r2SCAN + spin-orbit coupling gives electrons in the conduction band of LaPdSb [No. 194] (remark: The undoped crystal's own electrons and holes change the coefficient by 10 μV/K or more up to 10²¹ per cm³ at 300 K, up to 10²¹ at 600 K and up to 10²¹ at 900 K, and the second set's often at heavier doping and lower temperature too. Those values, of which some even have their sign reversed, hang on the overlap, and on giving electrons and holes the same relaxation time. HSE06 gives these bands no gap) a peak τ-scaled power factor σS²/τ at 300 K of 26 ×10¹⁰ W/(m K² s), a peak τ-scaled power factor σS²/τ at 600 K of 33 ×10¹⁰ W/(m K² s) and a peak τ-scaled power factor σS²/τ at 900 K of 25 ×10¹⁰ W/(m K² s).

r2SCAN + spin-orbit coupling gives holes in NH4BePO4 [Pna21] a peak τ-scaled power factor σS²/τ at 300 K of 9.5 ×10¹⁰ W/(m K² s), a peak τ-scaled power factor σS²/τ at 600 K of 14 ×10¹⁰ W/(m K² s) and a peak τ-scaled power factor σS²/τ at 900 K of 15 ×10¹⁰ W/(m K² s).

HSE06 + spin-orbit coupling gives holes in Sr2Zn2O2SeS [No. 156] a peak τ-scaled power factor σS²/τ at 300 K of 3.8 ×10¹⁰ W/(m K² s), a peak τ-scaled power factor σS²/τ at 600 K of 11 ×10¹⁰ W/(m K² s) and a peak τ-scaled power factor σS²/τ at 900 K of 18 ×10¹⁰ W/(m K² s).

r2SCAN + spin-orbit coupling predicts that electrons in Sr2AlSbO6 [Fm-3m] has a peak τ-scaled power factor σS²/τ at 300 K of 2.4 ×10¹⁰ W/(m K² s), a peak τ-scaled power factor σS²/τ at 600 K of 6.5 ×10¹⁰ W/(m K² s) and a peak τ-scaled power factor σS²/τ at 900 K of 12 ×10¹⁰ W/(m K² s).

HSE06 gives holes in samarium vanadate [No. 141] a peak τ-scaled power factor σS²/τ at 300 K of 23 ×10¹⁰ W/(m K² s), a peak τ-scaled power factor σS²/τ at 600 K of 50 ×10¹⁰ W/(m K² s) and a peak τ-scaled power factor σS²/τ at 900 K of 61 ×10¹⁰ W/(m K² s).

r2SCAN + spin-orbit coupling predicts that electrons in the conduction band of sodium iodate [No. 62] has a peak τ-scaled power factor σS²/τ at 300 K of 10 ×10¹⁰ W/(m K² s), a peak τ-scaled power factor σS²/τ at 600 K of 25 ×10¹⁰ W/(m K² s) and a peak τ-scaled power factor σS²/τ at 900 K of 35 ×10¹⁰ W/(m K² s).

r2SCAN + spin-orbit coupling gives electrons in the conduction band of layered lithium trititanate a peak τ-scaled power factor σS²/τ at 300 K of 9.7 ×10¹⁰ W/(m K² s), a peak τ-scaled power factor σS²/τ at 600 K of 17 ×10¹⁰ W/(m K² s) and a peak τ-scaled power factor σS²/τ at 900 K of 20 ×10¹⁰ W/(m K² s).

r2SCAN + spin-orbit coupling predicts that holes in zincospiroffite (Zn2Te3O8) (remark: The holes are so heavy that they may hop rather than move in bands, which the calculation assumes) has a peak τ-scaled power factor σS²/τ at 300 K of 14 ×10¹⁰ W/(m K² s), a peak τ-scaled power factor σS²/τ at 600 K of 17 ×10¹⁰ W/(m K² s) and a peak τ-scaled power factor σS²/τ at 900 K of 18 ×10¹⁰ W/(m K² s).

r2SCAN + spin-orbit coupling gives holes in HfZr2Pt4Sb4 [No. 121] (remark: The undoped crystal's own electrons and holes change the coefficient by 10 μV/K or more up to 10¹⁸ per cm³ at 900 K, and the second set's often at heavier doping and lower temperature too. Those values hang on the gap, and on giving electrons and holes the same relaxation time. HSE06 gives these bands a gap of 1.15 eV) a peak thermoelectric power factor per relaxation time at 300 K for a thermopower magnitude of 100 μV/K or more of 14 ×10¹⁰ W/(m K² s).

r2SCAN + spin-orbit coupling gives electrons in the conduction band of Mg2Ir5B2As [No. 127] (remark: The undoped crystal's own electrons and holes change the coefficient by 10 μV/K or more up to 10²¹ per cm³ at 300 K, up to 10²¹ at 600 K and up to 10²¹ at 900 K, and the second set's often at heavier doping and lower temperature too. Those values hang on the overlap, and on giving electrons and holes the same relaxation time. r2SCAN can close a real gap) a peak τ-scaled power factor σS²/τ at 300 K of 0.37 ×10¹⁰ W/(m K² s), a peak τ-scaled power factor σS²/τ at 600 K of 0.74 ×10¹⁰ W/(m K² s) and a peak τ-scaled power factor σS²/τ at 900 K of 0.76 ×10¹⁰ W/(m K² s).

r2SCAN + spin-orbit coupling gives electrons in Rb3OBr [Pm-3m] (remark: The undoped crystal's own electrons and holes change the coefficient by 10 μV/K or more up to 10¹⁸ per cm³ at 900 K, and the second set's often at heavier doping and lower temperature too. Those values hang on the gap, and on giving electrons and holes the same relaxation time. r2SCAN usually makes a gap too narrow. HSE06 gives these bands a gap of 1.61 eV) a peak τ-scaled power factor σS²/τ at 300 K of 2.5 ×10¹⁰ W/(m K² s), a peak τ-scaled power factor σS²/τ at 600 K of 6.9 ×10¹⁰ W/(m K² s) and a peak τ-scaled power factor σS²/τ at 900 K of 13 ×10¹⁰ W/(m K² s).

HSE06 + spin-orbit coupling predicts that holes in ordered Mg0.5Zn0.5Se [No. 122] has a peak τ-scaled power factor σS²/τ at 300 K of 8.2 ×10¹⁰ W/(m K² s), a peak τ-scaled power factor σS²/τ at 600 K of 26 ×10¹⁰ W/(m K² s) and a peak τ-scaled power factor σS²/τ at 900 K of 50 ×10¹⁰ W/(m K² s).

r2SCAN + spin-orbit coupling gives electrons in the conduction band of KNaThF6 [No. 147] (remark: The electrons are so heavy that they may hop rather than move in bands, which the calculation assumes) a peak τ-scaled power factor σS²/τ at 300 K of 1.9 ×10¹⁰ W/(m K² s), a peak τ-scaled power factor σS²/τ at 600 K of 1.8 ×10¹⁰ W/(m K² s) and a peak τ-scaled power factor σS²/τ at 900 K of 1.6 ×10¹⁰ W/(m K² s).

r2SCAN + spin-orbit coupling gives holes in CaBe2P2 [No. 164] (remark: The undoped crystal's own electrons and holes change the coefficient by 10 μV/K or more up to 10¹⁸ per cm³ at 900 K, and the second set's often at heavier doping and lower temperature too. Those values hang on the gap, and on giving electrons and holes the same relaxation time. r2SCAN usually makes a gap too narrow. HSE06 gives these bands a gap of 1.36 eV) a peak τ-scaled power factor σS²/τ at 300 K of 6.2 ×10¹⁰ W/(m K² s), a peak τ-scaled power factor σS²/τ at 600 K of 17 ×10¹⁰ W/(m K² s) and a peak τ-scaled power factor σS²/τ at 900 K of 31 ×10¹⁰ W/(m K² s).

r2SCAN + spin-orbit coupling predicts that holes in MgSnTe2 [No. 166] (remark: The undoped crystal's own electrons and holes change the coefficient by 10 μV/K or more up to 10¹⁹ per cm³ at 300 K, up to 10²⁰ at 600 K and up to 10²⁰ at 900 K, and the second set's often at heavier doping and lower temperature too. Those values, of which some even have their sign reversed, hang on the overlap, and on giving electrons and holes the same relaxation time. r2SCAN can close a real gap. HSE06 gives these bands no gap) has a peak τ-scaled power factor σS²/τ at 300 K of 1.4 ×10¹⁰ W/(m K² s), a peak τ-scaled power factor σS²/τ at 600 K of 9.3 ×10¹⁰ W/(m K² s) and a peak τ-scaled power factor σS²/τ at 900 K of 27 ×10¹⁰ W/(m K² s).

r2SCAN + spin-orbit coupling predicts that electrons in SrY2GeN4 [Cmcm] has a peak thermoelectric power factor per relaxation time at 300 K for a thermopower magnitude of 100 μV/K or more of 3.7 ×10¹⁰ W/(m K² s), a peak thermoelectric power factor per relaxation time at 600 K for a thermopower magnitude of 100 μV/K or more of 12 ×10¹⁰ W/(m K² s) and a peak thermoelectric power factor per relaxation time at 900 K for a thermopower magnitude of 100 μV/K or more of 27 ×10¹⁰ W/(m K² s).